Cl_i in an a-HfO$_{2}$ stack with TiN(001) electrodes on both sides, N = 8.6×10¹³ cm⁻², 2.3 Å from the electrode's outermost plane at interface 1 by r²SCAN (remark: one site in one model; the defect moves or rebonds away from this site; includes a wider rearrangement of the stack; not checked against measurements) -> formation energy at the electrode's Fermi level (against Cl2 molecules) -0.78 eV
Hf on Al's site in a stack of amorphous Al2O3 between Mo(110) electrodes with 6.2 more O per nm², 2.3 Å from the electrode's outer plane at interface 1, at a site bonded to 5 O, 8.9×10¹³ per cm² by LAK (remark: one site in one model; not checked against measurements) -> formation energy at the electrode's Fermi level (against hcp Hf and fcc Al) -0.44 eV